First-principles data

Crystal & Space group & Case & Functional & Volume [Å³ per atom] \\
\hline
AuGaSe2 & P4_2/m & - & PBEsol & 29 \\
TiGaB & P-6m2 & +1% biaxial strain in the (0001) plane & HSE06 & 12 \\
NiAuPb2 & P-3m1 & under biaxial strain of -3.6% in the (10-10) plane & HSE06 & 21 \\
BaSnS3 & R-3c & - & r2SCAN & 25 \\